Calculated properties

tetragonal AgBSe$_{2}$ in I$\bar{4}$2d, No. 122, self-trapped hole
functional: r2SCAN
remark: no self-trapped carrier was found
polaron binding energy: 0.00 eV